First-principles data

[DFT (r2SCAN)] PdCaF6 (space group R-3, no. 148): electronic permittivity = 2.58, ionic permittivity = 2.59, refractive index = 1.61, birefringence = 0.028, reflectance below the gap = 0.054, electronic polarisability = 9.37 Å³ per formula unit
[DFT (r2SCAN)] scandium orthoniobate (space group C2/m, no. 12), at 300 K: cubic forces at classical thermal displacements percent of harmonic = 14, four phonon percent of heat carrying phonons scattering = 8, tunnelling percent of conductivity = 5
[r²SCAN+rVV10] Gd2BaSe4 (space group Pnma, no. 62), at 600 K: median speed (heat carriers along the worst direction) = 1.2 km/s, median lifetime (heat carriers along the worst direction) = 8.3 ps
[DFT (r2SCAN)] SnPdF6 (space group R-3, no. 148), at 300 K: lattice thermal conductivity (a) = 4.7 W/(m K), lattice thermal conductivity (b) = 4.7 W/(m K), lattice thermal conductivity (c) = 6.6 W/(m K)
[DFT (r2SCAN)] Ti2Ca3O7 (space group I4/mmm, no. 139): energy above hull = 47 meV/atom, cohesive energy = 6.32 eV/atom, density = 3.79 g/cm³ [lab value: Ti2Ca3O7 (Cmc21): density 3.75 g/cm³ (annealed at 1200 C)]
[r²SCAN+rVV10] Ga2Sr3As4 (space group C2/c, no. 15): highest phonon frequency = 256 cm-1, highest longitudinal phonon frequency at gamma = 256 cm-1, mean phonon frequency = 138 cm-1, Debye temperature of the mean phonon frequency = 264 K, widest phonon gap = 0 cm-1, zero point energy = 25.6 meV/atom
[r²SCAN+rVV10 and r²SCAN] Ba4Si2Te5Se3 (space group P1, no. 1) (remark: signs depend on the cell's orientation): piezoelectric strain coefficient (d11) = -0.7 pC/N, piezoelectric strain coefficient (d12) = -0.4 pC/N, piezoelectric strain coefficient (d13) = 1.4 pC/N, piezoelectric strain coefficient (d14) = 0.4 pC/N, piezoelectric strain coefficient (d15) = -0.9 pC/N, piezoelectric strain coefficient (d16) = 3.8 pC/N
[r²SCAN+rVV10] GaBa2SbS5 (space group Pnma, no. 62): rms displacement along one axis at 298 K (Ba) = 0.110 Å, rms displacement along one axis at 298 K (Ga) = 0.101 Å, rms displacement along one axis at 298 K (Sb) = 0.110 Å, rms displacement along one axis at 298 K (S) = 0.112 Å
[HSE06 with spin–orbit coupling] Sc2ZnSe4 spinel, electron transport: Seebeck coefficient at 600 K (doping 1e+18 per cm³) = -407 μV/K, Seebeck coefficient at 600 K (doping 1e+19 per cm³) = -218 μV/K, Seebeck coefficient at 600 K (doping 1e+20 per cm³) = -77 μV/K
[DFT (r2SCAN)] sulvanite VCu3S4 (space group P-43m, no. 215): mean longitudinal polar phonon = 47 meV
[PBEsol with spin–orbit coupling] fcc elemental cerium: root mean square Fermi speed = 0.32 ×10⁶ m/s, coupling weighted logarithmic mean phonon energy = 10 meV, coupling weighted root mean square phonon energy = 12 meV, lambda times mean square phonon energy = 36 meV², phonon energy below which half of lambda lies = 10 meV, highest phonon energy = 17 meV
[DFT (r2SCAN)] BaB2O4 (space group R3c): vibrational free energy (50 K) = 104 meV/atom, vibrational free energy (100 K) = 102 meV/atom, vibrational free energy (200 K) = 91 meV/atom, vibrational free energy (298 K) = 75 meV/atom, vibrational free energy (600 K) = -5 meV/atom, vibrational free energy (1000 K) = -160 meV/atom